Calculated properties

When interstitial B paired with Si substituting for Cu in copper [Fm-3m, no. 225] (supercell: 108 sites, separation: 1.97 Å, shared host neighbors: none, Cu neighbors of B: 5) is calculated with RPBE on rescaled r2SCAN geometries (remark: not checked against measurements; the lone B has another site of nearly the same energy), the binding energy (positive for attraction) is 0.023 eV.